DFT results

Si₄₆N₃₂C₂₆H₂₈ model of a-SiCN:H at 21 at% H, reaction Si-H + HBr → Si-Br + H2 of one molecule with one Si-H bond, at one 1.49 Å bond picked for a low transition state, with the attacked Si bonded to 1 H and 3 C, and the leaving H to 1 Si, at the transition state
functional: r²SCAN+rVV10
remark: the glass is a bond-switching model
imaginary wavenumber ν̃‡ with the spectator glass atoms fixed: 433 1/cm
distance between the attacked Si and the leaving H: 1.80 angstrom
distance of the molecule's bromine atom from the attacked silicon atom: 3.21 angstrom
d(Br_molecule–H_transferred): 1.96 angstrom
H···H separation (leaving atom to transferred atom): 0.84 angstrom